[GGA-PBEsol] ordered Mg0.5Cd0.5S (P4/mmm, No. 123), (110) facet, 8.0 Å thick: surface energy = 0.4 J/m²
[GGA-PBEsol] In4CuAg (I422, No. 97), (100) facet, 13.5 Å thick: work function = 4.1 eV
[r²SCAN] wurtzite cadmium selenide (P6_3mc, No. 186), (11-20) facet, 6.4 Å thick: calculated smallest direct gap = 2.162 eV [observed: bulk CdSe (hexagonal, P63mc): band gap = 1.7 eV]
[GGA-PBEsol] CrCl3, sheet: lattice constant a = 5.920 Å, mean distance to the nearest neighbour = 2.324 Å, height between the outermost atoms = 2.648 Å, mean distance from Cr to its 6 nearest neighbours = 2.324 Å
[LDA] ordered Hf0.5Zr0.5O2 (P2_1/c, No. 14), (001) facet, 5.3 Å thick: electron affinity = 3.5 eV
[rev-vdW-DF2] Mo2W2S7Se (P3m1, No. 156), neutral molybdenum monovacancy (V_{Mo}) (site 1 of 2), 36-atom simulation cell, with respect to the elemental phases: formation energy = 6.7 eV
[GGA-PBEsol] SnMg2SiN4 (I-4, No. 82), substitutional germanium on the tin site (Ge_{Sn}), 1 in every 4 substituted: substitution energy = -0.9 eV
[GGA-PBE] ordered AlP0.5As0.5 (R3m, No. 160), (11-20) facet, 15.8 Å thick (remark: doubtful: it includes the strain energy of another functional's geometry): surface energy = 0.8 J/m²
[PBE+D3(BJ)] 1T-titanium diselenide, atomically thin sheet, 3-layer slab: cleavage energy = 0.6 J/m²
[RPBE] Pb3S2Se (P-3m1), neutral S vacancy, 24-atom cell, from the pure elements (remark: doubtful: it includes the strain energy of another functional's geometry): formation energy = 1.6 eV
[GGA-PBE] FeTaN2 (P-6m2), (11-20) surface, 8.8 Å film: work function = 4.0 eV
[revPBE+D3(BJ)] tetragonal cesium bifluoride, substitutional chlorine on the fluorine site (Cl_{F}), 1 in every 16 substituted: calculated widest gap near the Fermi level = 5.912 eV, calculated gap between filled and empty levels = 5.912 eV
[r²SCAN] Pd2LiSb (Fm-3m, No. 225), (110) facet, 6.8 Å thick: work function = 4.2 eV
[GGA-PBEsol] Tl2VCS (P-6m2), (11-20) surface, 6.9 Å film: mean distance to the nearest neighbour = 2.358 Å, distance between the film's outermost nuclei = 6.548 Å, shortest distance between two atoms = 1.779 Å
[GGA-PBEsol] Ta3Nb4VN8 (Cm): density of states within about 0.4 eV of the Fermi level = 0.125 states/eV per atom
[GGA-PBE] FeRuBi2O6 (R3, No. 146), substitutional cadmium on the ruthenium site (Cd_{Ru}), 1 in every 4 substituted (remark: not the ground state; doubtful): substitution energy = -1.3 eV